| Formula | Symmetry | System | Theory | Lowest q = 0 optical phonon frequency ν$_{opt}$ (minus sign if imaginary) [1/cm] |
|---|---|---|---|---|
| InGa$_{3}$Te$_{3}$S | P3m1, #156 | - | r2SCAN+D3(BJ) | 17.34 |
| Ti$_{2}$N | R$\bar{3}$m, #166 | at 8 gigapascals | GGA-PBEsol | 242.7 |
| ZnO | - | - | GGA-PBEsol | 88.53 |
| Sc$_{3}$PtIn$_{2}$ | P4/mmm, #123 | - | HISS | 45.09 |